Computed values

r²SCAN run on Ni6In2N (Fm-3m), Ge on the In site, 1 in 8 finished: substitution energy = 0.07 eV
HISS run on Rh4Pt5Zn (P4/mmm) finished: DOS within ~0.2 eV of EF = 0.797 states/eV per atom
PET-OMAD-S (machine-learned potential) run on BaAgAsTe3 (P21/m) finished: B0 = 29 GPa
r2SCAN+SOC run on La8Rh5Co (I-4), Ag on the Rh site (site 1 of 2), 1 in 10 (remark: doubtful: it includes the strain energy of another functional's geometry) finished: substitution energy = 1.03 eV
PET-OMat-S (machine-learned potential) run on CsGaBiH (P3m1), neutral Ga vacancy, 36-atom cell, from the pure elements finished: defect formation enthalpy ΔHf = 1.33 eV
GGA-PBEsol run on Th2Ge, film, in (101) orientation,, about 12 Å thick, with Zn for the outermost Ge finished: DOS within ~0.2 eV of EF = 1.192 states/eV per atom
HSE run on YTi2Al4 (I4/mmm), (100) slab, 6.8 Å film finished: DOS within ~0.2 eV of EF = 0.745 states/eV per atom
GGA-PBEsol run on RbTi5Se8 (C2/m), neutral Ti self-interstitial, 28-atom cell (remark: doubtful: it relaxed to a cell whose proportions differ from the given one's by over 8%) finished: DOS within ~0.4 eV of EF = 0.637 states/eV per atom
HSE run on δ-WN (P-6m2), Ti on the W site, 1 in 18 finished: DOS within ~0.4 eV of EF = 0.407 states/eV per atom
HSE06+BSE run on SrH2F4 (Fddd) finished: Eb^exc of the direct-exciton ground state = 1.798 eV, lowest dipole-allowed exciton energy = 7.992 eV, strong-absorption onset (α = 10 μm⁻¹) = 8.124 eV, reflectance R at λ = 589 nm = 3.213 %, refractive index at 589 nm = 1.437, refractive index at 193 nm = 1.586
HSE run on Sr2P2O7 (C2/m), Sn on the P site, 25% Sn finished: calculated largest energy gap near the Fermi level = 3.454 eV, calculated occupied-unoccupied gap = 1.729 eV, net spin magnetisation per cell = 1 μ_B, largest single-site spin moment (m_max) = 0.826 μ_B
r2SCAN+rVV10 run on Sn2Ge3SeTe4 (R3m), (11-20) slab, 4.3 Å film finished: IP = 4.98 eV
HSE run on chalcopyrite ZnSnAs2 (I-42d), Bi on the Sn site, 1 in 8 (remark: doubtful: it includes the strain energy of another functional's geometry) finished: substitution energy = 1.33 eV
r²SCAN run on FrScSe2 (P63/mmc), Bi on the Se site, 1 in 16 finished: cell length a = 4.071 Å, c-axis length = 17.06 Å, average nearest-neighbor distance at the 3-coordinate dopant site = 3.018 Å, lattice volume change on a per-atom basis = 1.774 %
r²SCAN run on B3P2Sb (P3m1), neutral P vacancy (site 4 of 4), 48-atom cell (remark: doubtful: the cell, or its vacuum, may be too small for this result) finished: largest single-site spin moment (m_max) = 0.374 μ_B
r²SCAN run on SrRuCuO5 (C2/c), neutral Sr vacancy, 32-atom cell finished: DOS within ~0.4 eV of EF = 0.571 states/eV per atom